vdW-DF-cx run on rutile-type palladium(II) fluoride [P42/mnm], (1 0 0)-oriented surface, slab thickness = 9.6 Å (remark: doubtful: it includes the strain energy of another functional's geometry) finished: surface energy per unit area = 0.7 J m-2
r²SCAN+D3(BJ) run on HfNbS4 [P-3m1], Bi substituting for S (next to 3 Nb), 25% Bi finished: density of states within about 0.4 eV of the Fermi energy = 0.393 states/eV per atom
DFT-PBE run on rubidium palladium platinum carbide Rb4PdPtC4 [C2/m] finished: calculated band gap = 1.3 eV
PW91 run on cobalt nickel silicide CoNi2Si6 [Immm] finished: density of states within about 0.4 eV of the Fermi energy = 0.190 states/eV per atom
DFT-PBE run on TaNiAl2 [I-4m2], (100) surface, 5.7 Å film finished: density of states within about 0.2 eV of the Fermi energy = 0.736 states/eV per atom
DFT-PBEsol run on Ti-Au compound TiAu2 [I4/mmm], (1 0 0)-oriented surface, slab thickness = 3.4 Å finished: surface energy per unit area = 1.9 J m-2
DFT-r2SCAN run on cobalt platinum silicide CoPtSi2 [Pmn21], (1 0 0)-oriented surface, slab thickness = 10.3 Å finished: density of states within about 0.2 eV of the Fermi energy = 0.340 states/eV per atom
DFT-PBEsol run on silicon carbide (SiC) [P63/mmc], neutral Si monovacancy, Si-rich limit, 36-atom supercell finished: formation enthalpy = 2.7 eV
DFT-r2SCAN run on Li6AsPO8 [Pm] finished: cell volume per atom = 10 Å3/atom
HSEsol run on α-quartz SiO2 [P3121] finished: calculated band gap = 7.5 eV; vs experiment: band gap = 9.0 eV (quartz, approximate)
r²SCAN+D3(BJ) run on AlInPAs [P3m1], (11-20)-oriented surface, slab thickness = 8.2 Å finished: electron affinity χ = 3.7 eV
DFT-PBE run on tellurium (Te), (0001) surface slab, ≈14 Å thick, Te → S substitution at the outermost Te sites finished: thickness d from the bottommost to the topmost atom = 10.25 Å